DFT results

AgMoP2Se6 (C2) was studied in PBE0, where its maximum local spin moment equals 2.518 μ_B.

MnMgSeTe (Pm, No. 6) was studied in PBEsol, where its maximum local spin moment equals 4.169 μ_B.

orthorhombic CrVO4 (Cmcm) (-1.5% uniaxial strain along [001], other dimensions held) was studied in PBE+U, where its maximum local spin moment equals 2.815 μ_B. Experiment gives unstrained CrVO4 (Cmcm) an ordered moment of 2.1 μB (for Cr, 4.2 K).

Within PBE, Al4Ga4Fe3Y3 (Immm, No. 71) is found to have a maximum local spin moment of 2.290 μ_B.

An atomically thin sheet of ordered FeSe0.5Te0.5 was studied in revPBE, where its maximum local spin moment equals 1.883 μ_B.

Within PBE, Ni16Mn6P7 (Fm-3m, No. 225) is found to have a maximum local spin moment of 3.540 μ_B.

vanadium(III) oxide chloride (Pmmn, No. 59) was studied in LDA (remark: doubtful: it relaxed to a cell whose proportions differ from the given one's by over 8%), where its maximum local spin moment equals 2.054 μ_B. When it is measured, the ordered moment is 1.48 μB (orthorhombic, for V, 4 K).

Within PBE+U, FeHgAgF6 (P-31c, No. 163) is found to have a maximum local spin moment of 4.410 μ_B.